Calculated properties

| Compound | Space group | System | Method | Remark | Result |
|---|---|---|---|---|---|
| non-crystalline Si<sub>3</sub>N<sub>4</sub> functionalized with NH<sub>2</sub> at 4.3 groups/nm² and NH at 4.3 groups/nm² | - | surface Si atom (bonded to 4 N; 3.6 Å below the adsorbate-free surface's top heavy atom) beside intact adsorbed Mo(NMe2)4, coverage 0.86 per nm² | HSE06 ΔSCF on r2SCAN+rVV10 geometries | its lab check passed, but had no case like this; one small patch, and a learned potential made the glass; the surface is metastable, as it has a lower form; partly dissociated, with a bond stretched by over 18%; a bond of the surface opens | Si 2p3/2 BE (vs. E<sub>vac</sub> of the adsorbate-free surface, one-point calibration to experiment) 105.44 eV; E<sub>B</sub>(Si 2p3/2) − E<sub>B</sub>(substrate Si 2p3/2) 0.17 eV |
| layered hexagonal polymorph of AlN with its layers kept planar | - | clamped to the wurtzite phase's (0001) plane at 0% biaxial strain | PBEsol | not checked against measurements | unit-cell parameter a 3.113 angstrom; lattice parameter c 4.396 angstrom |
| Si(110) surface with each topmost Si atom capped by one hydrogen atom | - | B2H6 adsorbed, 1.25 nm² cell | HSE06-D3(BJ)//r2SCAN+rVV10 | not checked against measurements | energy of molecular adsorption, with negative values meaning bound -0.23 eV |
| breakup of surface-bound SiF<sub>3</sub>N(CH<sub>3</sub>)<sub>2</sub> into surface-bound SiF<sub>2</sub>N(CH<sub>3</sub>)<sub>2</sub> and F fragments on (021)-oriented, Si-terminated C49 TiSi<sub>2</sub> (crystal axes chosen so that a < c < b) | - | - | optB88-vdW//rev-vdW-DF2 | the same calculation in rev-vdW-DF2 missed its lab check; DFT didn't follow the whole path | forward activation barrier from the adsorbed reactant 0.60 eV; transition-state energy referenced to the vapour-phase reactant -0.03 eV |
| near-interfacial V_O in an amorphous Al<sub>2</sub>O<sub>3</sub>/In<sub>3</sub>GaZn<sub>2</sub>O<sub>8</sub> bilayer, both layers amorphous | - | 1.3 Å into the amorphous Al2O3 from interface 1, total charge +1, reaction: H in the O vacancy → the vacancy + H on a nearby anion | r2SCAN + transition-state theory with a kT/h prefactor | one path at one site in one model; an end point may not be fully relaxed; the reactants have a lower arrangement; not checked against measurements | log10 k<sub>f</sub> (k<sub>f</sub> in s⁻¹, ZPE-corrected) at 125 °C -4.0; log10 k<sub>f</sub> (k<sub>f</sub> in s⁻¹, ZPE-corrected) at 400 °C 3.2 |
| decomposition of surface-bound CH<sub>2</sub>CN to surface-bound CHCN and hydrogen adatom on Cu(111) | - | - | rev-vdW-DF2 | - | C-H bond length in the transition state (breaking bond) 1.76 angstrom; imaginary frequency of the transition state (magnitude, rigid slab) 1046 1/cm; Q<sub>ads</sub>^TS (Bader, net) -0.76 e; zero-point energy correction to the forward activation energy -0.20 eV |
| wet chemical oxidation of the Si-Sn bond in SiGeSn (cluster model SiH<sub>2</sub>(OH)-SnH<sub>3</sub>) by aqueous H<sub>2</sub>O<sub>2</sub> | - | 3 further explicit waters, etchant at 1 mol/L, multistep oxidation | LC-ωPBE-D3(BJ)/SMD//B3LYP-D4 | this method missed its lab check; the change with temperature is unreliable; a lower path may exist | log10(k<sub>Eyring</sub>/s⁻¹) per bond at 80 °C with 1 mol/L etchant -5.1 |
| Cu diffusing along the Σ7 (321) grain boundary with symmetric tilt about [-111] in face-centred cubic Au | - | - | RPBE | the same calculation in r2SCAN missed its lab check | Q ∥ [-111] (incl. any defect formation) 0.59 eV; Q ∥ [1-45] (incl. any defect formation) 0.65 eV |
| a-SiO<sub>2</sub> (4.1 OH/nm²) | - | reaction [C2H3O2]* + HfI4 → I* + [C2H3O2]HfI3 at a full inhibitor layer of acetic acid (bound by AcOH + OH* → C2H3O2* + H2O; 3.4 per nm²), 1.45 nm² cell, gas at 10 Pa | transition-state theory on rev-vdW-DF2//r2SCAN+rVV10 | not checked against measurements; one patch of a glass that a learned potential made; the slab has a lower form; with estimated vibrations | log k (base 10, k in s⁻¹) for the surface reaction from the adsorbed state at 250 °C -4.6 |
| amorphous mixed oxide of indium, gallium and zinc in the atomic proportions 5:1:6 | - | O atom (bonded to 1 In, 1 Ga and 1 Zn; 2.70 Å from the defect) at an O vacancy holding one H (charge -1; as H on metal; the missing O was bonded to 1 In, 1 Ga and 2 Zn; nearest metals Zn at 1.9 Å, Ga at 1.9 Å, In at 2.2 Å, Zn at 2.3 Å and Zn at 3.4 Å) | HSE06 on r2SCAN geometries | such values missed their lab check; a learned potential made the glass; it may ionize in a larger cell; metals trap two of the electrons, and in HSE06 such forms are almost never as stable as charge +1 | ¹⁷O C_Q 3.61 MHz |
| loss of H from cyclo[C(C(C)(CH<sub>3</sub>))CHCC(CH<sub>2</sub>)CHCH]* to the surface, giving cyclo[C(C(C)(CH<sub>3</sub>))CCC(CH<sub>2</sub>)CHCH]* + H*, on Ru(0001) | - | - | rev-vdW-DF2 | this method missed its lab check | forward activation barrier from the adsorbed reactant 0.92 eV |
| amorphous Si2N2O | - | reaction Si-O + HBr → Si-Br + H-O of one molecule with one Si-O bond, at one 1.63 Å bond picked as typical, with the attacked Si bonded to 2 O and 2 N, and the leaving O to 2 Si at an angle of 135° to the bond, in the product | r2SCAN+rVV10 | a learned potential made the glass | distance of the departing oxygen atom from the attacked silicon atom 2.98 angstrom; r(Si_attacked–Br_molecule) 2.16 angstrom; distance d(Br–H) between the molecule's Br and the H being transferred 3.16 angstrom; d(O_leaving–H_transferred) 0.98 angstrom |
| θ-Al<sub>2</sub>O<sub>3</sub> | - | vacancy-H pair (V<sub>O</sub>–H<sub>i</sub>), charge -1, at a 3-fold site of O, Cs symmetry, local vibrational mode: the highest of 3, an asymmetric Al-H-Al stretch | PBEsol at r2SCAN's lattice | - | wave number within the harmonic approximation 2038 1/cm |
| reaction Mo(PhMe)2(g) + 3 H2(g) → Mo(s) + PhMe(g) + 7/2 C2H4(g) | - | - | CCSD(T) with measured sublimation enthalpies | - | Δ<sub>r</sub>H(298 K) -0.18 eV |
| the gas-phase reaction cyclo[CH(CH3)CH2CH2CH2CH2CH2] → cyclo[CH(CH3)CH2CH2CHCHCH2] + H2 | - | - | ωB97M-V//PBE0-D3(BJ) | not checked against measurements | reaction enthalpy at 298 K 123.1 kJ mol⁻¹ |
| amorphous In-Zn oxide (In:Zn = 5:1) | - | In atom (bonded to 6 O; 2.85 Å from the defect) at interstitial H (charge +1; as a hydroxyl; nearest metals In at 2.5 Å, In at 2.7 Å, In at 2.8 Å, In at 2.8 Å and In at 2.9 Å) | HSE06 on r2SCAN geometries | such values missed their lab check, which had only other elements; a learned potential made the glass | indium-115 quadrupolar coupling C_Q -231 MHz |
| polar orthorhombic (Pca21) ZrO2 with C on 6.25% of the cation sites | - | stress-free, one quasi-random Zr30C2O64 cell | HSE06 | not checked against measurements | average high-frequency dielectric constant ε<sub>∞</sub> 4.53 |
| rock-salt TiC | Fm-3m | O on C's site | PBEsol | not checked against measurements | isotropic elastic dipole (positive for lattice expansion) -1.0 eV |
| V_O + H near the interface of a-Al<sub>2</sub>O<sub>3</sub> on a-InGaZn<sub>4</sub>O<sub>7</sub> | - | 1.9 Å into the amorphous Al2O3 from interface 1 | HISS | one site in one model; a lower structure may be missing; the passivant doesn't stay bonded at the defect; not checked against measurements | H binding energy with E<sub>F</sub> at the valence band edge of a-InGaZn<sub>4</sub>O<sub>7</sub> (free-atom reference, positive = bound) 5.51 eV; dissociation energy for release of a free H atom, E<sub>F</sub> at midgap of a-InGaZn<sub>4</sub>O<sub>7</sub> 3.81 eV; binding energy E<sub>b</sub> referenced to an isolated H atom, positive for a bound state, for the Fermi level at the conduction band minimum of amorphous InGaZn<sub>4</sub>O<sub>7</sub> 2.11 eV |
| the gas-phase reaction SiCp(NMe2)3 → SiCp(NMe2)2 + NMe2 | - | - | ωB97M-V//PBE0-D3(BJ) | not checked against measurements | enthalpy of bond dissociation at 298 K 411.5 kJ mol⁻¹; reaction Gibbs energy, Δ<sub>r</sub>G, at T = 298 K and p = 1 bar 348 kJ mol⁻¹; reaction Gibbs energy, Δ<sub>r</sub>G, at T = 500 K and p = 1 bar 305 kJ mol⁻¹; reaction Gibbs energy, Δ<sub>r</sub>G, at T = 700 K and p = 1 bar 262 kJ mol⁻¹ |
| the gas-phase reaction WF5 + NH3 → WF4(NH2) + HF | - | - | PBE0-D3(BJ)//ωB97M-V | not checked against measurements; the reactants first form a complex; the barrier from the reactants' complex may be much higher | single-step enthalpy of the transition state relative to separated reactants at 298 K -15.5 kJ mol⁻¹ |
| gas-phase reaction Mo(MeCp)(CO)(NO) + Si(NH2)4 → MoH(NHSi(NH2)3)(MeCp)(CO)(NO) | - | second reactant: a molecular model of an amino group; surface modeled: silicon nitride | r2SCAN-D4//ωB97X-D3(BJ) | not checked against measurements | enthalpic barrier at 298 K from infinitely separated reactants along the singlet reaction path -28.4 kJ mol⁻¹ |
| A-type La<sub>2</sub>O<sub>3</sub> | - | Al-F pair (Al<sub>La</sub>–F<sub>O</sub>), in its lowest form at each charge | HSE06 | the supercell may bias an open shell's anisotropy; unreliable, as a carrier is only weakly bound; not checked against measurements | thermodynamic transition level ε(+1/0) relative to the valence band maximum at a hydrostatic volumetric strain of -1.5% 4.718 eV; thermodynamic transition level ε(+1/0) relative to the valence band maximum at a hydrostatic volumetric strain of +1.5% 4.687 eV; CTL (+1/0) referenced to the valence band edge, -2% in-plane biaxial strain on (001) 4.783 eV; CTL (+1/0) referenced to the valence band edge, +2% in-plane biaxial strain on (001) 4.537 eV; CTL (+1/0) from the valence band edge at -1% strain, [100] uniaxial loading, most favourable orientation 4.674 eV; CTL (+1/0) from the valence band edge at +1% strain, [100] uniaxial loading, most favourable orientation 4.688 eV |
| isolated Te⁰–Bi⁰ atom pair | - | lowest electronic state found, relative to the separate atoms | scalar-relativistic LDA | not checked against measurements; lacks spin-orbit coupling, which matters here | interatomic potential energy U(r) at r = 2 Å 2.340 eV; interatomic potential energy U(r) at r = 2.2 Å -1.774 eV; interatomic potential energy U(r) at r = 2.4 Å -3.418 eV |
| Sn-substituted 3C-SiC (F-43m, 1.56% of the C sublattice, dopant concentration 7.6×10²⁰ cm⁻³) | - | periodic array of neutral dopants, at the undoped r2SCAN lattice, no spin-orbit coupling | TASK on r2SCAN geometries | not checked against measurements | calculated mean energy of the second-lowest impurity band in the gap (above the valence band edge) 1.07 eV; calculated bottom of the second-lowest impurity band in the gap (above the valence band edge) 0.90 eV; calculated top of the second-lowest impurity band in the gap (above the valence band edge) 1.25 eV; filling of the second-lowest impurity band in the gap 100 %; share on Sn of the second-lowest impurity band in the gap 32 %; share on Sn's neighbors of the second-lowest impurity band in the gap 19 % |
| hydrogen interstitial (H_i) in a-In-Ga-Zn-O with In:Ga:Zn = 2:1:1 | - | 171-atom sample no. 6, Fermi level at the conduction band minimum, against ½H2 | HSE06 (relaxed in HSE06) | a learned potential made the glass; the activation energy is too high, to judge by measurements | formation plus migration energy for long-range diffusion, from the lowest-energy site, charge state +1 0.16 eV |
| the gas-phase dissociative ionization e⁻ + GaH2(OtBu) → GaH(OtBu) + H⁺ + 2 e⁻ | - | - | ωB97M-V//ωB97X-D3(BJ) | not checked against measurements | thermodynamic energy threshold E<sub>thr</sub> at 0 K 16.78 eV |
| hydroxylated monoclinic HfO2(-111), with 2.3 terminal OH and 2.3 bridging OH per nm² | - | C atom (in C6H18HfN3; bonded to 3 H and N; one of 6 alike) of reacted Hf(NMe2)4 (split into C6H18HfN3 (on Hf and O) and C2H7N (with H from the slab, with no bond to the surface)), coverage 0.76 per nm² | HSE06 ΔSCF on r2SCAN+rVV10 geometries | its lab check passed, but had no case like this; other products may be lower | C 1s BE (vs. E<sub>vac</sub> of the adsorbate-free surface, one-point calibration to experiment) 290.66 eV |
| gas-phase NH<sub>2</sub>⁺ formation via e⁻ + ScH<sub>2</sub>(NH<sub>2</sub>) → ScH<sub>2</sub> + NH<sub>2</sub>⁺ + 2e⁻ | - | - | ωB97M-V//ωB97X-D3(BJ) | not checked against measurements | thermodynamic energy threshold E<sub>thr</sub> at 0 K 15.45 eV |
| reaction Mo(s) + MoO2Br2(g) → MoBr2(s) + MoO2(s) | - | - | RPBE//rev-vdW-DF2 | this method missed its lab check, putting depositions too far uphill | reaction energy (electronic) -0.66 eV; Gibbs free energy of reaction at 200 °C and 1 bar partial pressure of each gas 0.54 eV; Gibbs free energy of reaction at 300 °C and 1 bar partial pressure of each gas 0.78 eV; Gibbs free energy of reaction at 400 °C and 1 bar partial pressure of each gas 1.01 eV |
| second intermediate in the aqueous cleavage of the Si-N bond of SiH(OH)2-NHSiH3 (a cluster model of silicon nitride) by F⁻ | - | 3 further explicit waters, etchant at 1 mol/L, associative path; at this point: adduct | B3LYP-D4/C-PCM | - | Si-N bond distance (bond to the leaving group) 2.057 angstrom; length of the new Si-F bond 1.716 angstrom; new bond–leaving group bond angle 174 deg |
| (0001) surface of GaN, three quarters of its topmost gallium atoms capped by OH and the remainder by H<sub>2</sub>O, following adsorption of 3.8 HF per square nanometer | - | removal of one surface atom as NH3(g), 1.05 nm² cell | RPBE//r2SCAN+rVV10 | not checked against measurements; a rebuilt layer, which a real surface needn't reach; an upper bound; the polar slab has an unscreened field; the starting surface has a lower form | energy of removal at the most favourable site found, using surface ligands where any are needed 1.02 eV |